Calculated properties

- α-quartz SiO$_2$ in No. 154, defect pair of Ga at the Si position and Ga at the Si position, charge -1, spin 1/2, about C1 symmetry, nucleus: O with 1 Si at 1.59 Å and 1 Ga at 1.78 Å, 2.84 Å from the atom with the most spin: HSE06 hybrid DFT a$_{iso}$(¹⁷O) -5.12 MHz, ¹⁷O anisotropic HFCC A$_{aniso}$ (A∥ = A$_{iso}$ + 2A_aniso) -3.78 MHz, ¹⁷O NQCC -4.85 MHz, electric field gradient asymmetry parameter 0.36, net unpaired spin inside the atomic Voronoi polyhedron 0.019 electrons, s-orbital spin population in the atom's PAW sphere 0.001 electrons
- α-Al$_2$O$_3$, defect pair of N at the O position and a Cu interstitial, charge -1, spin 1/2, about C1 symmetry, nucleus: O with 4 Al at 1.85 to 2.08 Å, 2.08 Å from the atom with the most spin: HSE06 hybrid DFT (remark: this charge is never the stable one) a$_{iso}$(¹⁷O) -176 MHz, ¹⁷O anisotropic HFCC A$_{aniso}$ (A∥ = A$_{iso}$ + 2A_aniso) -14.4 MHz, net unpaired spin inside the atomic Voronoi polyhedron 0.105 electrons, s-orbital spin population in the atom's PAW sphere 0.018 electrons, p-projected spin magnetization within the atom's PAW sphere 0.065 electrons
- monoclinic ZrO2 in P21/c, C on O's site next to C on O's site, charge +1, spin 1/2, on the O site with 3 Zr at a mean 2.09 Å and the O site with 3 Zr at a mean 2.09 Å, about C1 symmetry, nucleus: O with 4 Zr at 2.16 to 2.28 Å, 2.97 Å from the atom with the most spin: r2SCAN on HSE06 geometries (remark: in a test radical the isotropic part was over 25% off the all-electron value) a$_{iso}$(¹⁷O) -5.66 MHz, ¹⁷O anisotropic HFCC A$_{aniso}$ (A∥ = A$_{iso}$ + 2A_aniso) -3.34 MHz
- monoclinic HfO$_2$, defect pair of Mg at the Hf position and W at the Hf position, charge +1, spin 1/2, about C1 symmetry, nucleus: O with 3 Hf at 2.03 to 2.14 Å, 2.79 Å from the atom with the most spin: PBEsol on HSE06 geometries (remark: this charge is never the stable one) a$_{iso}$(¹⁷O) -4.49 MHz, ¹⁷O anisotropic HFCC A$_{aniso}$ (A∥ = A$_{iso}$ + 2A_aniso) -10.3 MHz, ¹⁷O NQCC -1.26 MHz, net unpaired spin inside the atomic Voronoi polyhedron 0.065 electrons
- β-Ga$_2$O$_3$, Pb at the Ga position, charge 0, spin 1/2, on the Ga site with 6 O at a mean 2.00 Å, about Cs symmetry, nucleus: O with 2 Ga at 1.81 Å and 1 Pb at 2.19 Å, 2.19 Å from the atom with the most spin: r2SCAN on HSE06 geometries (remark: this charge is never the stable one; in a test radical the isotropic part was over 25% off the all-electron value) a$_{iso}$(¹⁷O) -115 MHz, ¹⁷O anisotropic HFCC A$_{aniso}$ (A∥ = A$_{iso}$ + 2A_aniso) -15.5 MHz
- cubic Y$_2$O$_3$, defect pair of Ge at the Y position and N at the O position, charge +3, spin 1/2, on the Y site with 6 O at a mean 2.28 Å, about C1 symmetry, nucleus: O with 1 N at 1.35 Å and 3 Y at 2.42 to 2.69 Å, 1.35 Å from the atom with the most spin: DD-PBE0 on HSE06 geometries a$_{iso}$(¹⁷O) -24.2 MHz, ¹⁷O anisotropic HFCC A$_{aniso}$ (A∥ = A$_{iso}$ + 2A_aniso) -41.7 MHz, ¹⁷O NQCC -11.8 MHz, net unpaired spin inside the atomic Voronoi polyhedron 0.228 electrons
- HfZrO4 in Pc, Sc on Hf's site next to Ta on Hf's site, polar orthorhombic phase, Hf and Zr in alternate (001) planes, charge +1, spin 1/2, about C1 symmetry, nucleus: O with 2 Hf at 2.04 to 2.22 Å and 1 Zr at 2.15 Å, 2.56 Å from the atom with the most spin: r2SCAN on HSE06 geometries (remark: in a test radical the isotropic part was over 25% off the all-electron value) a$_{iso}$(¹⁷O) -22.3 MHz, ¹⁷O anisotropic HFCC A$_{aniso}$ (A∥ = A$_{iso}$ + 2A_aniso) -21.0 MHz
- anatase (TiO$_2$), Co at the Ti position, charge -1, spin 2, about Cs symmetry, nucleus: O with 2 Ti at 1.87 to 1.94 Å and 1 Co at 2.02 Å, 2.02 Å from the atom with the most spin: PBEsol on HSE06 geometries a$_{iso}$(¹⁷O) -16.1 MHz, ¹⁷O anisotropic HFCC A$_{aniso}$ (A∥ = A$_{iso}$ + 2A_aniso) -3.10 MHz, ¹⁷O NQCC -1.98 MHz, net unpaired spin inside the atomic Voronoi polyhedron 0.101 electrons